Calculated properties

compound, symmetry, theory, ΔEf [eV atom⁻¹]
Sr₃YTiO₆, No. 167, r²SCANh, -3.28
CuCoO(AsO₄), No. 2, r²SCAN+U+rVV10, -1.18
BiMoO₃, No. 14, r²SCAN+rVV10, -1.69
Nb₂VS₉, No. 11, r²SCAN+D4, -0.90
RuSiO₄, No. 63, r²SCAN, -1.91
NiW₂O₇, No. 9, r²SCAN+U+rVV10, -2.00
VCuSi₂, No. 119, r²SCAN, -0.20
MgPtP2, P-3m1, r²SCAN+rVV10, -0.55